Calculated properties

With ωB97M-V/SMD//B3LYP-D4, we obtain for the breaking of the zinc–oxygen bond by aqueous HF2⁻ in the Zn(OH)(H2O)2–OIn(OH)2(H2O) cluster model of indium, gallium, zinc or tin oxide (for example IGZO or ITO) (3 further explicit waters, etchant at 1 mol/L, a path on which the metal first binds the new group) (remark: this method missed its lab check; includes the metal's uptake of water; the metal may hold too few waters; forms with a further bridge, which can be much lower, were left out) an electronic energy of the intermediate relative to the separated reactants (with the bond whole and a new group other than water on the metal) of -127.7 kJ/mol, an electronic energy of the second transition state relative to the separated reactants (Zn-O breaks) of -96.6 kJ/mol and an electronic energy of the product complex relative to the separated reactants of -103.4 kJ/mol.